First-principles data

* MoZr (Imma, orthorhombic): r2SCAN meta-GGA energy of formation -0.01 eV per atom
* Al2NbTi9 (P4/mmm, tetragonal): r2SCAN meta-GGA energy of formation -0.14 eV per atom
* ScMgRbBr6 (P-31c, trigonal): r2SCAN+rVV10 energy of formation -1.88 eV per atom
* La7Br12Cl (R-3, rhombohedral): r2SCAN+rVV10 energy of formation -2.03 eV per atom
* PuInCl5 (C2/c, monoclinic): r2SCAN+rVV10 energy of formation -1.77 eV per atom
* K2Co3AcF12 (R-3): r2SCAN+U energy of formation -2.94 eV per atom
* RhRuYP2 (I-4m2, tetragonal): r2SCAN meta-GGA energy of formation -1.15 eV per atom
* Fr2NaPuCl6 (Fm-3m): r2SCAN+U energy of formation -2.35 eV per atom
* PtY5Se4 (I4/mmm, tetragonal): r2SCAN meta-GGA energy of formation -1.87 eV per atom
* Ag3SF (R3, rhombohedral): r2SCAN meta-GGA energy of formation -0.53 eV per atom
* Ag2Zn2Ga5 (P-1): r2SCAN meta-GGA energy of formation 0.07 eV per atom
* Ba6ZnCo5Si6O24 (P1): r2SCAN+U energy of formation -2.76 eV per atom
* La12Ru6In (Im-3): r2SCAN meta-GGA energy of formation -0.29 eV per atom
* beta-RbMnCl3·2H2O: r2SCAN+U energy of formation -1.47 eV per atom
* Ac3CoO6 (Cmc21): r2SCAN+U energy of formation -3.10 eV per atom
* ZrCu2Bi2O4S2 (I4/mmm, tetragonal): r2SCAN meta-GGA energy of formation -1.53 eV per atom